With r2SCAN meta-GGA, we obtain for cubic Y3MgN(211) surface in Pm-3m a work function of 2.96 eV.
With DFT (PBEsol), we obtain for rhombohedral Zr2VAl3(02-21) surface in R-3m a work function of 3.87 eV.
With r²SCAN+D3, we obtain for tetragonal Nb3Te2(001) surface in I4/mmm a work function of 3.85 eV.
Calculations on the (001) surface of RuIr3O8 in Immm with r2SCAN meta-GGA yield a work function of 5.97 eV.